DFT results

compound  symmetry  case  method  result
ScAl  Pm-3m  point defect Au_Sc  r²SCAN  Bader charge on Au -2.16 e; magnetic moment on the Au atom 0 μB; relaxation volume ΔV_rel -4.6 Å^3; closest Au-Al contact 2.76 Å; closest Au-Sc contact 3.34 Å
ditungsten nitride (W2N)  I41/amd  Au_i diffusion  r²SCAN  Bader charge on Au in the most stable configuration -0.97 e; local magnetic moment on Au in the most stable configuration 0 μB; relaxation volume in the lowest-energy state 26.7 Å^3; minimum Au-W distance in the ground state 2.41 Å; minimum Au-N distance in the ground state 2.86 Å
diniobium nitride (Nb2N)  P-31m  point defect Au_i  r²SCAN  Bader charge on Au -1.51 e; magnetic moment on the Au atom 0 μB; relaxation volume ΔV_rel 22.7 Å^3; closest Au-Nb contact 2.40 Å; closest Au-N contact 2.87 Å